MS-B86bl run on Hf2Se3 in R-3 finished: DOS within ~0.2 eV of EF = 0.372 states/eV per atom
rVV10 run on Co3RuNb2 in R-3m finished: DOS within ~0.2 eV of EF = 1.513 states/eV per atom
PBEsol+SOC run on AuRhCr in P4/nmm (remark: not the ground state; doubtful) finished: DOS within ~0.2 eV of EF = 1.055 states/eV per atom
DFT (LDA) run on Ni7Co in Fm-3m, under biaxial strain of -1.5% in the (001) plane, other dimensions fixed finished: DOS within ~0.2 eV of EF = 1.481 states/eV per atom, spin polarization ratio near the Fermi energy = -78.95 %, largest on-site spin moment = 1.572 Bohr magnetons, strain energy = 8.246 meV atom⁻¹, average in-plane stress (tensile positive) = -9.258 GPa